Simulation summary

Task: estimate the GFN1-xTB (tight binding) result for zinc blende SnGe.
Answer: Hill shear modulus 22.94 GPa, Hill-averaged Young's modulus 61.57 GPa, elastic tensor component C11 86.48 GPa, elastic tensor component C12 54.31 GPa and elastic tensor component C44 29.10 GPa

Q: What does PBEsol+U give for cubic Sr₂HfGeO₆ (Fm3̄m)?
A: The Hill shear modulus is 107.4 GPa, the Hill-averaged Young's modulus is 269.0 GPa, the elastic tensor component C11 is 332.9 GPa, the elastic tensor component C12 is 105.2 GPa and the elastic tensor component C44 is 103.3 GPa.